r²SCAN gives Nb1 Ti5 (010) (Cm) (film thickness 5.7 Å) a work function Φ of 3.4 eV. r2SCAN+D3(BJ) gives the (110) surface of TaNbC2 (P4/mmm) (6.7 Å film) a work function Φ of 3.5 eV. revPBE gives Pd1 Pt1 Si2 (Pmn2_1) an average DOS within approximately ±0.2 eV of the Fermi level of 0.254 states/eV per atom. PBE predicts that CsCl-type CoGa has a length of lattice vector a of 2.891 Å, a density of 8.845 g/cm3, a nearest-neighbor distance averaged over all atoms of 2.503 Å and a minimum interatomic distance of 2.503 Å. As measured, it has a = 2.88 Å (CsCl type). PBEsol predicts that ordered Na0.5Li0.5MnO2 (Pmm2) has a maximum site-projected spin moment of 3.600 μB. r²SCAN predicts that the (100) surface of γ-TiCu (P4/nmm) (9.4 Å film) has an average DOS within approximately ±0.2 eV of the Fermi level of 0.799 states/eV per atom. PBEsol gives C1 N3 Nb2 V2 (Imm2) a formation enthalpy of -1.0 eV/atom. PBE predicts that a two-dimensional crystal of Ga6 S2 Se1 Te3 has a frequency of the highest optical mode at Γ in the computed cell of 296.9 cm-1. PBEsol gives C2 Mo1 Si1 (10-10) (P6_3mc) (film thickness 8.0 Å) a surface energy γ of 1.8 J m-2. PBE predicts that Al substituting for Ni in CoNiGeSi3 (R3m) (1 in 4) has an average DOS within approximately ±0.4 eV of the Fermi level of 0.331 states/eV per atom. PBE predicts that CsCl-type RhAl (110) (film thickness 17.0 Å) has a work function Φ of 4.9 eV. PBE gives a Hf_Mo center (site 1 of 2) in ordered Ta0.5Nb0.5MoP2 (Amm2) (1-in-6 replacement) (remark: doubtful: it relaxed to a cell whose proportions differ from the given one's by over 8%) an average DOS within approximately ±0.4 eV of the Fermi level of 0.362 states/eV per atom. r²SCAN gives Pt2 Si3 (0001) (P6_3/mmc) (film thickness 18.1 Å) a work function Φ of 4.3 eV. PBE gives a V_N (q = 0) center (site 4 of 6) in ordered In0.5Al0.5N (P3m1) (36 atoms per supercell) a net spin magnetic moment per cell of 1 μB and a maximum site-projected spin moment of 0.134 μB. MACE-MPA-0+D3(BJ) (machine-learned potential) gives Li2O (Fm-3m) a formation enthalpy of -2.1 eV/atom. In the lab, Li2O (Fm-3m) shows a formation enthalpy of -2.066 eV/atom (cubic, 298.15 K). PET-OMat-S (machine-learned potential) predicts that Ga1 In2 Sb3 (P3m1) has a lowest zone-center optical phonon frequency (negative if imaginary) of 24.95 cm-1. PBE+D3(BJ) predicts that an As_Se center in Bi2 O2 Se1 (I4/mmm) (1-in-5 replacement) (remark: doubtful) has a net spin magnetic moment per cell of 1 μB and a maximum site-projected spin moment of 0.188 μB. WC gives a Pt_Pd center (next to 3 Li, 1 Na and 8 Pd) in ordered Na0.5Li0.5Pd3 (C2/m) (16.7% Pt-doped, +2% (001) epitaxial strain ({101} in tetragonal indexing)) an average DOS within approximately ±0.4 eV of the Fermi level of 0.973 states/eV per atom. PET-MAD-S 1.6 (machine-learned potential) predicts that the (110) surface of tetragonal WSi2 (I4/mmm) (15.9 Å film) has a surface energy γ of 2.2 J m-2. PBEsol predicts that a neutral F vacancy (site 3 of 4) in Mn3NiF8 (P2/m) (24-atom cell) has a mean radial displacement of the defect's first coordination shell (positive outward) of -0.105 Å and a max. displacement of host atoms of 0.256 Å. PBE gives Co1 Fe3 Ni2 (C2/m) a minimum interatomic distance of 2.493 Å. LDA predicts that the (11-20) surface of rhombohedral Bi (R-3m) (6.9 Å film) has an electron affinity of 4.5 eV. PBEsol gives Ta2Mo2AsP3 (Cm) a length of lattice vector a of 11.70 Å, a b-axis lattice constant of 3.303 Å, a cell length c of 6.547 Å, a density of 9.863 g/cm3, a nearest-neighbor distance averaged over all atoms of 2.483 Å and a conventional unit cell angle β of 106.2 deg. PBE predicts that Se1 Zn1 (110) (film thickness 5.9 Å) has an IP of 5.5 eV. When the (110) surface of Se1 Zn1 (F-43m) is measured, the ionisation energy is 6.82 eV ((110) face, photothreshold). r²SCAN predicts that a Ti_Ta center in C2 Ta1 V1 (P4/mmm) (1-in-8 replacement) has a length of lattice vector a of 3.060 Å, a cell length c of 4.315 Å, a mean dopant–neighbour distance over the 6 closest atoms of 2.140 Å and a relative variation of the volume per atom of -0.743 %. optB88-vdW predicts that Rb substituting for Ba in BaIr2P2 (I4/mmm) (1 in 5) has an average DOS within approximately ±0.4 eV of the Fermi level of 0.421 states/eV per atom. PBE gives B1 AlN (001) (film thickness 4.0 Å) an IP of 4.9 eV. Experimentally, AlN (P63mc) has an ionisation energy of 9.5 eV (air-exposed epitaxial film, unchanged after sputter and anneal, synchrotron ARUPS). PBEsol predicts that Al2 O3 (11-20) (R3m) (film thickness 6.0 Å) has an electron affinity of 2.7 eV. In the lab, Al2 O3 (phase not stated) shows an electron affinity of 1.35 eV. LDA predicts that C2 Si1 Ti1 (11-20) (P3m1) (film thickness 8.1 Å) has an electron affinity of 3.7 eV. PW91 gives Cu1 Ir2 (101) (I4/mcm) (film thickness 7.1 Å) an average DOS within approximately ±0.2 eV of the Fermi level of 1.089 states/eV per atom. PET-OMAD-S (machine-learned potential) predicts that a Si_As center in As1 Li1 Se2 (C2/m) (1-in-8 replacement) has a substitutional energy of -0.1 eV. PBE predicts that Ir1 O4 Sn1 (110) (I4_1md) (film thickness 4.6 Å) (remark: doubtful: it includes the strain energy of another functional's geometry) has a surface energy γ of 1.2 J m-2.